PBEsol on r2SCAN+rVV10 geometries predicts that a freestanding (011)-oriented Hf0.5Zr0.5O2 thin film 8 cation layers thick, cut from the ferroelectric orthorhombic Pca2_1 phase (polar axis [001], Hf planes alternating with Zr planes, 1×2 cell, 1 × (O²⁻ adsorbed on the + face, O²⁻ removed from the − face) per 75 Å² cell) (remark: not checked against measurements; rough, as the bare film leaves this phase) has an energy change from the bare film (per pair of charges put on the faces, negative if favorable) of 2.502 eV.
one-shot HSE06 on r2SCAN+rVV10 orbitals and geometries predicts that a freestanding (001)-oriented ZrO2 thin film 6 cation layers thick, cut from the ferroelectric orthorhombic Pca2_1 phase (Ps along c, 1 × (F⁻ adsorbed on the + face, F replacing O on the − face) per cell of area 27 Å²) (remark: not checked against measurements; rough, as the bare film leaves this phase) has an energy change from the bare film (per pair of charges put on the faces, taking up HF and giving off H2O, negative if favorable) of -1.700 eV.